Calculated properties

| Formula | Symmetry | System | Method | Remark | Highest optical phonon frequency at Γ [cm⁻¹] |
|---|---|---|---|---|---|
| YPb₃ | No. 221 | - | DFT-r2SCAN | without LO-TO splitting | 119 |
| Ge₂Si | No. 12 | at 8 GPa | DFT (LDA) | without LO-TO splitting | 519 |